When a free-standing (101) film of 5 cation layers cut from tetragonal (P42/nmc) Hf0.5Zr0.5O2 (indexed on a 3.6 × 3.6 × 5.2 Å cell, Hf and Zr in alternate planes, with 3 NH3 taken up on each face per 45 Å² cell) is calculated with r2SCAN+rVV10 (remark: not checked against measurements; it may have no barrier to the lower form; only metastable), the surface stress f along the 7.16 Å cell axis (f > 0 for tension) is 0.04 N/m and the in-plane surface stress normal to the 7.16 Å lattice vector (positive = tensile) is -1.58 N/m.